Simulation summary

crystal; symmetry; system; theory; remark; E_vac − E_CBM [eV]; observed
Hf3SSe7Zr; Cm, no. 8; two-dimensional crystal, layer number N = 1; HSE06@PBE; -; 4.68; -
As4S3Se3; -; two-dimensional crystal; RPBE+D3; doubtful; 4.22; -
thortveitite (Sc2Si2O7); C2/m; (110) surface, 10.3 Å film; GGA-PBEsol; -; 3.11; -
InN3Sc2; P-3m1, no. 164; (10-10) surface plane, 11.2-Å-thick slab; GGA-PBEsol; -; 3.40; -
S2Se2TeZn5; Imm2, no. 44; (100) surface plane, 4.0-Å-thick slab; GGA-PBE; -; 2.74; -
2H-AlCuO2; P6_3/mmc, no. 194; (11-20) surface plane, 4.3-Å-thick slab; GGA-PBEsol; -; 3.27; -
F3LiNa2; P-3m1, no. 164; (10-10) surface plane, 5.5-Å-thick slab; GGA-PBE; -; 1.79; -
rock-salt MgS; Fm-3m, no. 225; (110) surface plane, 5.5-Å-thick slab; GGA-PBEsol; -; 3.96; -
HSi; P-3m1, no. 164; two-dimensional crystal, layer number N = 1; DFT-LDA; -; 3.16; -
InN4Sc3; C2/m, no. 12; (010) surface plane, 6.4-Å-thick slab; GGA-PBE; -; 3.12; -
In2PAs; P3m1; (11-20) surface, 8.4 Å film; revTPSS; -; 3.78; -
BaFe2PAs; I4mm; (100) surface, 3.9 Å film; RPBE; doubtful; 3.88; -
Cd2SSe; R3m; (11-20) surface, 6.3 Å film; GGA-PBE; -; 4.04; -
Cd2Pb3Te5; C2/m, no. 12; (100) surface plane, 12.8-Å-thick slab; GGA-PBEsol; -; 4.22; -
Cd3HgSeTe3; R3m, no. 160; (11-20) surface plane, 11.3-Å-thick slab; GGA-PBE; -; 3.88; -
Bi2Te3; R-3m, no. 166; two-dimensional crystal, layer number N = 1; r2SCAN+rVV10; -; 4.34; Bi2Te3 (R-3m): electron affinity = 5.2 eV